crystal	case	method	remark	¹⁷O principal hyperfine coupling constant (smallest in magnitude) [MHz]	¹⁷O HFC principal value A<sub>ii</sub> (second largest in magnitude) [MHz]	¹⁷O A-tensor eigenvalue of largest magnitude [MHz]	core-polarization contribution to the ¹⁷O isotropic hyperfine coupling constant [MHz]
monoclinic hafnium oxide	Si–Li defect pair (Si<sub>Hf</sub>–Li<sub>i</sub>), charge 0, spin 1/2, about C1 symmetry, nucleus: O with 1 Si at 1.64 Å and 2 Hf at 2.10 to 2.18 Å, 1.64 Å from the atom with the most spin	HSE	this charge is never the stable one	-31.3	-32.1	-60.2	6.98
monoclinic zirconia	Ge–Ge defect pair (GeZr–GeZr), charge +1, spin 1/2, about Ci symmetry, nucleus: O with 1 Ge at 1.85 Å and 2 Zr at 2.26 to 2.73 Å, with the most spin, mean of 2 alike	HSE	-	-13.4	-15.0	-250	67.9